First-principles data

Within SevenNet-0 (machine-learned potential), Fe2PdPt6 (C2/m) (remark: without LO-TO splitting) is found to have a highest phonon wavenumber at q = 0 (without LO–TO splitting) of 194 cm⁻¹.

C5H12Cl2N4OZn (P-1) (at 3 GPa) was studied in PET-OMat-S+D3(BJ) (machine-learned potential) (remark: without LO-TO splitting), where its highest phonon wavenumber at q = 0 (without LO–TO splitting) equals 3487 cm⁻¹.

Within GAM, Mg3STe2 (P3m1, #156) (remark: without LO-TO splitting) is found to have a highest phonon wavenumber at q = 0 (without LO–TO splitting) of 372 cm⁻¹.

SrNiYTaO6 (F-43m, #216) was studied in SevenNet-0 (machine-learned potential) (remark: without LO-TO splitting), where its highest phonon wavenumber at q = 0 (without LO–TO splitting) equals 850 cm⁻¹.